First-principles data

According to r2SCAN, LaScSe<sub>2</sub> (R-3m, No. 166) has a field gradient Vzz (La) of -3.77 ×10²¹ V/m², a field gradient's asymmetry (La) of 0.00, a quadrupole coupling size (La) of 18.8 MHz, a highest NQR line (La) of 4.02 MHz, a field gradient Vzz (Sc) of -0.13 ×10²¹ V/m² and a field gradient's asymmetry (Sc) of 0.00.
At the r2SCAN level, Zr<sub>2</sub>Ni<sub>3</sub>Ge (P6<sub>3</sub>/mmc, No. 194) shows a field gradient Vzz (Zr) of -3.24 ×10²¹ V/m², a field gradient's asymmetry (Zr) of 0.00, a quadrupole coupling size (Zr) of 13.8 MHz, a highest NQR line (Zr) of 4.14 MHz, a field gradient Vzz (Ni) of 1.39 ×10²¹ V/m² and a field gradient's asymmetry (Ni) of 0.63.
At the r2SCAN+rVV10 level, AgS2IO8 (C2/m) shows a field gradient Vzz (I) of -220 ×10²¹ V/m², a field gradient's asymmetry (I) of 0.09, a quadrupole coupling size (I) of 3655 MHz and a highest NQR line (I) of 1095 MHz.
At the r2SCAN+U level, CsCuGaF<sub>6</sub> (Imma, No. 74) shows a field gradient Vzz (Cs) of 3.54 ×10²¹ V/m², a field gradient's asymmetry (Cs) of 0.27, a quadrupole coupling size (Cs) of 0.294 MHz, a highest NQR line (Cs) of 0.062 MHz, a field gradient Vzz (Cu) of 29.6 ×10²¹ V/m² and a field gradient's asymmetry (Cu) of 0.04.